Computed values

r²SCAN predicts that the Cu-O pair (Cu on Ir's site and O off-centre on a vacant Ir site) in cubic Ir [No. 225] (108-site supercell, pair separation 2.89 Å, lattice-site separation 2.72 Å, 1 common host neighbor, O coordinated by 3 Ir) has a nearest O–Ir separation of 2.00 angstrom and a displacement of O from the ideal lattice site of 1.09 angstrom.